r2SCAN meta-GGA gives Mn2FeSi in F-43m, no. 216 an elongation of the Wulff shape of 1, an equilibrium morphology flatness of 1, a mean specific surface energy of the Wulff polyhedron of 2.131 J m⁻², an energy of formation of a 5 nm nanocrystal of -0.031 eV per atom and an ECS sphericity of 0.97.

r²SCAN+rVV10 gives Sc3GaO in Pm-3m, no. 221 an elongation of the Wulff shape of 1, an equilibrium morphology flatness of 1, a relative area of the most exposed facet family in the Wulff construction of 48 %, a mean specific surface energy of the Wulff polyhedron of 1.525 J m⁻², an energy of formation of a 5 nm nanocrystal of -1.480 eV per atom and an ECS sphericity of 0.95.

r2SCAN meta-GGA predicts that CeNbO4 in I41/a, no. 88 has an elongation of the Wulff shape of 1, an equilibrium morphology flatness of 1.27, a relative area of the most exposed facet family in the Wulff construction of 34.6 %, a mean specific surface energy of the Wulff polyhedron of 0.98 J m⁻², an energy of formation of a 5 nm nanocrystal of -3.278 eV per atom and an ECS sphericity of 0.95.

r2SCAN meta-GGA gives Mn3Pd5Sn2 in R-3m, no. 166 an elongation of the Wulff shape of 1.01, an equilibrium morphology flatness of 1, a mean specific surface energy of the Wulff polyhedron of 1.177 J m⁻² and an energy of formation of a 5 nm nanocrystal of -0.361 eV per atom.

r²SCAN+rVV10 gives BiSc6Se5 in C2/m, no. 12 an elongation of the Wulff shape of 1, an equilibrium morphology flatness of 1.004, a relative area of the most exposed facet family in the Wulff construction of 67 %, a mean specific surface energy of the Wulff polyhedron of 0.65 J m⁻², an energy of formation of a 5 nm nanocrystal of -1.518 eV per atom and an ECS sphericity of 0.81.

r2SCAN meta-GGA predicts that La3O3(PO4) in C2/m, no. 12 has an elongation of the Wulff shape of 1.15, an equilibrium morphology flatness of 1.02, a relative area of the most exposed facet family in the Wulff construction of 49 %, a mean specific surface energy of the Wulff polyhedron of 0.77 J m⁻², an energy of formation of a 5 nm nanocrystal of -3.396 eV per atom and an ECS sphericity of 0.891.

r2SCAN meta-GGA predicts that Ta3Zn2N in P4132, no. 213 has an elongation of the Wulff shape of 1, an equilibrium morphology flatness of 1, a mean specific surface energy of the Wulff polyhedron of 2.64 J m⁻², an energy of formation of a 5 nm nanocrystal of -0.334 eV per atom and an ECS sphericity of 0.98.

r2SCAN meta-GGA predicts that Sc4Pb2C in I4/mmm, no. 139 has an elongation of the Wulff shape of 1, an equilibrium morphology flatness of 2.057, a relative area of the most exposed facet family in the Wulff construction of 53 %, a mean specific surface energy of the Wulff polyhedron of 1.00 J m⁻², an energy of formation of a 5 nm nanocrystal of -0.568 eV per atom and an ECS sphericity of 0.80.

r²SCAN+rVV10 predicts that Cs3Bi2Br9 perovskite has an elongation of the Wulff shape of 1, an equilibrium morphology flatness of 1.31, a relative area of the most exposed facet family in the Wulff construction of 46 %, a mean specific surface energy of the Wulff polyhedron of 0.17 J m⁻², an energy of formation of a 5 nm nanocrystal of -1.369 eV per atom and an ECS sphericity of 0.88.

r2SCAN meta-GGA gives HfZr3C4 in Pm-3m, no. 221 an elongation of the Wulff shape of 1, an equilibrium morphology flatness of 1, a relative area of the most exposed facet family in the Wulff construction of 100 %, a mean specific surface energy of the Wulff polyhedron of 1.745 J m⁻², an energy of formation of a 5 nm nanocrystal of -0.810 eV per atom and an ECS sphericity of 0.81.

r²SCAN+rVV10 predicts that KLa2Te3 in P-3m1 has an elongation of the Wulff shape of 1, an equilibrium morphology flatness of 1.17, a relative area of the most exposed facet family in the Wulff construction of 76 %, a mean specific surface energy of the Wulff polyhedron of 0.47 J m⁻², an energy of formation of a 5 nm nanocrystal of -1.616 eV per atom and an ECS sphericity of 0.85.

r²SCAN+rVV10 predicts that Cu2AlS3 in Cc has an elongation of the Wulff shape of 1.1, an equilibrium morphology flatness of 1.01, a mean specific surface energy of the Wulff polyhedron of 0.775 J m⁻², an energy of formation of a 5 nm nanocrystal of -0.632 eV per atom and an ECS sphericity of 0.94.

r2SCAN meta-GGA predicts that Bi5Ti2O12 in C2/m, no. 12 has an elongation of the Wulff shape of 1.15, an equilibrium morphology flatness of 1.48, a relative area of the most exposed facet family in the Wulff construction of 29 %, a mean specific surface energy of the Wulff polyhedron of 0.403 J m⁻², an energy of formation of a 5 nm nanocrystal of -1.820 eV per atom and an ECS sphericity of 0.89.

r²SCAN+rVV10 gives BaSrTa2O7 in Immm an elongation of the Wulff shape of 1.05, an equilibrium morphology flatness of 1.42, a relative area of the most exposed facet family in the Wulff construction of 34 %, a mean specific surface energy of the Wulff polyhedron of 1.13 J m⁻², an energy of formation of a 5 nm nanocrystal of -3.245 eV per atom and an ECS sphericity of 0.89.

r²SCAN+D4 gives Nb2PtSe7 in C2/m, no. 12 an elongation of the Wulff shape of 1.41, an equilibrium morphology flatness of 2.76, a relative area of the most exposed facet family in the Wulff construction of 60 %, a mean specific surface energy of the Wulff polyhedron of 0.32 J m⁻², an energy of formation of a 5 nm nanocrystal of -0.667 eV per atom and an ECS sphericity of 0.71.

r²SCAN+rVV10 gives Ga2GeTe in I-42d, no. 122 an elongation of the Wulff shape of 1.04, an equilibrium morphology flatness of 1, a relative area of the most exposed facet family in the Wulff construction of 38 %, a mean specific surface energy of the Wulff polyhedron of 0.76 J m⁻², an energy of formation of a 5 nm nanocrystal of -0.070 eV per atom and an ECS sphericity of 0.96.

r2SCAN meta-GGA gives B2 RhAl in Pm-3m an elongation of the Wulff shape of 1, an equilibrium morphology flatness of 1, a mean specific surface energy of the Wulff polyhedron of 2.01 J m⁻², an energy of formation of a 5 nm nanocrystal of -0.950 eV per atom and an ECS sphericity of 0.92.

r2SCAN meta-GGA predicts that wolframite-type ScTaO4 has an elongation of the Wulff shape of 1.28, an equilibrium morphology flatness of 1.15, a relative area of the most exposed facet family in the Wulff construction of 30 %, a mean specific surface energy of the Wulff polyhedron of 1.27 J m⁻², an energy of formation of a 5 nm nanocrystal of -3.362 eV per atom and an ECS sphericity of 0.93.

r2SCAN meta-GGA gives MnCdBi in P4/nmm, no. 129 an elongation of the Wulff shape of 1, an equilibrium morphology flatness of 1.47, a relative area of the most exposed facet family in the Wulff construction of 37 %, a mean specific surface energy of the Wulff polyhedron of 0.47 J m⁻², an energy of formation of a 5 nm nanocrystal of 0.108 eV per atom and an ECS sphericity of 0.91.

r2SCAN meta-GGA gives LiTaO2 in P63/mmc, no. 194 an elongation of the Wulff shape of 1, an equilibrium morphology flatness of 1.51, a relative area of the most exposed facet family in the Wulff construction of 40 %, a mean specific surface energy of the Wulff polyhedron of 1.63 J m⁻², an energy of formation of a 5 nm nanocrystal of -2.459 eV per atom and an ECS sphericity of 0.87.

r2SCAN meta-GGA gives CaFeSi in P4/nmm, no. 129 an elongation of the Wulff shape of 1, an equilibrium morphology flatness of 2.148, a relative area of the most exposed facet family in the Wulff construction of 53 %, a mean specific surface energy of the Wulff polyhedron of 0.81 J m⁻² and an energy of formation of a 5 nm nanocrystal of -0.219 eV per atom.

r²SCAN+rVV10 gives InGaBi2 in I-42d, no. 122 an elongation of the Wulff shape of 1, an equilibrium morphology flatness of 1.02, a relative area of the most exposed facet family in the Wulff construction of 47 %, a mean specific surface energy of the Wulff polyhedron of 0.482 J m⁻², an energy of formation of a 5 nm nanocrystal of 0.118 eV per atom and an ECS sphericity of 0.94.

r2SCAN meta-GGA predicts that Sr2FeO3 in Immm, no. 71 has an elongation of the Wulff shape of 1.02, an equilibrium morphology flatness of 1.107, a relative area of the most exposed facet family in the Wulff construction of 36 %, a mean specific surface energy of the Wulff polyhedron of 0.82 J m⁻², an energy of formation of a 5 nm nanocrystal of -2.390 eV per atom and an ECS sphericity of 0.87.

r²SCAN+rVV10 gives LiCoSn4 in I4/mcm, no. 140 an elongation of the Wulff shape of 1, an equilibrium morphology flatness of 1.2, a relative area of the most exposed facet family in the Wulff construction of 25 %, a mean specific surface energy of the Wulff polyhedron of 0.79 J m⁻², an energy of formation of a 5 nm nanocrystal of 0.034 eV per atom and an ECS sphericity of 0.97.